r²SCAN+D3(BJ) gives AlPSiS [#156] a conduction-band effective mass of 0.52 m_e.